## silicon vacancy (V_Si) in the vicinity of the Si(111)-SiO2 interface, 8.0 Å into the Si from interface 1, at a site bonded to 4 Si
r2SCAN meta-GGA results
remark: one site in one model; the same calculation in HSE06 missed its lab check
Fermi energy relative to the Si VBM at which charge states 0 and -2 are equally stable: 0.62 eV

## H interstitial near the Si(001) interface with HfO2, 7.9 Å into the Si from interface 2, the lower (001) face of Si against HfO2, bonded to 2 Si at charge +1, bonded to 1 Si at charge -1
HSE06 hybrid DFT results
remark: one site in one model; its depth differs with its charge; this method missed its lab check
Fermi energy relative to the Si VBM at which charge states +1 and -1 are equally stable: 0.79 eV
depth of the (+1/-1) transition level below the Si conduction band edge: 0.34 eV
thermodynamic charge-state transition energy (+1/-1) measured from the valence band top of amorphous HfO2: 3.57 eV
CTL (+1/-1) depth below the a-HfO2 CBM: 1.99 eV